At the r²SCAN+rVV10 level, amorphous Si67C33 at 2.376 g/cm³ (remark: a learned potential made the glass; this method failed its lab check; its conductivities tend to be low) shows a thermal conductivity at 100 K from Allen-Feldman theory of 0.418 W/mK, a thermal conductivity at 150 K from Allen-Feldman theory of 0.604 W/mK, a thermal conductivity at 200 K from Allen-Feldman theory of 0.719 W/mK, a thermal conductivity at 250 K from Allen-Feldman theory of 0.792 W/mK, a thermal conductivity at 400 K from Allen-Feldman theory of 0.894 W/mK and a thermal conductivity at 500 K from Allen-Feldman theory of 0.922 W/mK.